crystal, space group, case, method, remark, result
Bi2O2Se, I4/mmm, "-2.4% uniaxial strain along [001], other dimensions held", PBE+D3(BJ), -, "strain energy per atom 4.749 meV/atom; σ (uniaxial, tension positive) -3.218 GPa"
VCoAg, Imm2, +1.5% biaxial strain in the (001) plane, PBE, doubtful, volume per atom 14.1 Å³ per atom
Pd3NiSi4, R3, -, PBE, -, D(E) averaged from about 0.2 eV below to about 0.2 eV above EF 0.362 states/eV per atom
NaC12, P6/mmm, -, GFN1-xTB (tight binding), -, calculated VBM–CBM gap 0.00 eV
Ge3Si3N8, C2, +1.2% (010) biaxial strain, PBE+D3(BJ), doubtful, hole effective mass mh* harmonically averaged over directions 1.422 mₑ
ZrHfO4, P-4m2, -, AM05, -, volume per atom 11.1 Å³ per atom
LiSbTe2, P-3m1, under uniaxial strain of -3% in the [0001] direction, MACE-MPA-0 (machine-learned potential), -, softest optical mode frequency at q = 0 (negative if unstable) 64.56 cm-1
Sn3Co7Au2, P3m1, -, PBE, -, total magnetic moment per atom 0.71 μ_B/atom
SnCo2Ag, Pmm2, -, LDA, -, calculated VBM–CBM gap 0.00 eV
Cs2Sn2Cl3Br3, P-4m2, +2.4% uniaxial strain along [100], PBE, -, volume per atom 39.3 Å³ per atom
potassium aluminum molybdate, P-3m1, -, PET-OMat-S (machine-learned potential), -, volume per atom 16.6 Å³ per atom
PbK4I6, Pbam, -, PBEsol, -, volume per atom 40.4 Å³ per atom
Sn3Cd2O8, C2/m, -, PBEsol, -, calculated VBM–CBM gap 1.15 eV
Ru4GeSi3, R3, under uniaxial strain of +2.4% in the [0001] direction, PBEsol, -, "strain energy per atom 7.485 meV/atom; σ (uniaxial, tension positive) 7.590 GPa"
PtPdGe2, Pmc21, -, PBE, -, calculated VBM–CBM gap 0.00 eV
Ni2Co3Si10, Immm, -2% (100) biaxial strain, GFN1-xTB (tight binding), -, strain energy per atom 6.857 meV/atom; mean in-plane stress σ∥ (positive = tensile) -4.062 GPa
ZrSi3O8, P3, -, PBE, -, volume per atom 19.1 Å³ per atom
PbSnSi6, P-42m, -, LDA, -, ΔHf 0.19 eV per atom
IrPtGe2, Pmn21, -, r2SCAN, -, lattice parameter a 3.682 Å; lattice parameter b 5.551 Å; cell length c 6.235 Å; mass density 13.88 g cm⁻³; average distance from each atom to its closest neighbor 2.473 Å; minimum distance from Ir to its nearest neighbors 2.486 Å
Nb5C6, P63/mcm, at the lattice parameters of Nb5N6, optB88-vdW, -, D(E) averaged from about 0.4 eV below to about 0.4 eV above EF 0.389 states/eV per atom
Ca2Y2CP2, P-6m2, -, PBEsol, -, volume per atom 24.0 Å³ per atom
GeSi3C4, P3m1, under uniaxial strain of +0.75% in the [0001] direction, WC, -, hole effective mass mh* harmonically averaged over directions 0.578 mₑ
CaPdCoSb2, P-4m2, -, PBE, -, total magnetic moment per atom 0.00 μ_B/atom
PdCoSi2, P21, +1% (100) biaxial strain, PBEsol, -, volume per atom 12.3 Å³ per atom
Ge2C, I4/mmm, -, LDA, doubtful, D(E) averaged from about 0.2 eV below to about 0.2 eV above EF 0.414 states/eV per atom
NbTiCrN3, P-3m1, "P-3m1-type order, 33% pairs of dissimilar atoms", PET-OMat-S (machine-learned potential), -, ΔHf -1.06 eV per atom
HfAl2SrO6, R32, at 1.5 GPa, HSE06@PBE, -, calculated VBM–CBM gap 5.66 eV
KLaTi2O6, P4/mmm, -, r²SCAN+rVV10, doubtful: it includes the strain energy of another functional's geometry, ΔHf -3.47 eV per atom
CuOsZr2, P4/mmm, under uniaxial strain of +0.8% in the [110] direction, PBE, -, average lateral strain -0.281 %
hexagonal iron telluride, -, under uniaxial strain of -0.5% in the [0001] direction, LDA, -, total magnetic moment per atom 0.98 μ_B/atom
Ag9In2Sn, P-3m1, -, WC, -, volume per atom 18.0 Å³ per atom
Fe6CoPt, P4/mmm, -0.5% biaxial strain in the (001) plane, PBE, -, D(E) averaged from about 0.2 eV below to about 0.2 eV above EF 0.628 states/eV per atom; spin polarization near the Fermi level -36.07 %; largest local magnetic moment (spin contribution) 2.738 Bohr magnetons